Computed values

Hf$_3$TaC$_4$ in No. 221
functional: PET-OMAD-S (machine-learned potential)
Voigt–Reuss–Hill shear modulus: 171.6 GPa
Hill Young's modulus E$_H$: 420.1 GPa
highest phonon frequency at q = 0 for the cell used in the calculation: 593.0 cm^-1
mixing energy relative to TaC and HfC in the Fm$\bar{3}$m structure: -36.41 meV atom⁻¹
Poisson's ratio (Voigt–Reuss–Hill average): 0.224
polycrystalline longitudinal elastic wave velocity v$_l$: 6.003 km/s

MgHg$_2$S$_3$ in No. 119
functional: PET-OMAD-S (machine-learned potential)
Voigt–Reuss–Hill shear modulus: 15.51 GPa
Hill Young's modulus E$_H$: 42.68 GPa
C11: 84.99 GPa
C12: 37.83 GPa
C13: 51.54 GPa
C33: 64.33 GPa